Calculated properties

Compound & Case & Method & Remark & Energy relative to the rutile phase [meV per formula unit] \\
\hline
(La, W) co-doped TiO2 in the α-PbO2 structure (2 La and 1 W on Ti sites per 16 f.u.) & lowest arrangement found, stress-free & r2SCAN+rVV10 & this method missed its lab check; the rutile cell is partly reconstructed; the rutile cell can't hold a distortion that may lower it; the α-PbO2-type cell is partly reconstructed; these methods wrongly put other TiO2 phases below rutile; the α-PbO2-type cell's phonons weren't tested & -117.1 \\
anatase cell of 16 TiO2 units with 1 La and 1 Sb occupying Ti positions & lowest arrangement found, stress-free & r2SCAN+rVV10 & this method missed its lab check; the rutile cell is partly reconstructed; the rutile cell can't hold a distortion that may lower it; these methods wrongly put other TiO2 phases below rutile & 23.4 \\
(Nd, H) co-doped anatase TiO2 (1 Nd_Ti + 1 H_i in 16 f.u.) & lowest arrangement found, stress-free & HSE06 on r2SCAN+rVV10 geometries & the same calculation in r2SCAN+rVV10 missed its lab check; the rutile cell is partly reconstructed; the rutile cell can't hold a distortion that may lower it; the frozen 4f shell biases this method; these methods wrongly put other TiO2 phases below rutile & -89.7 \\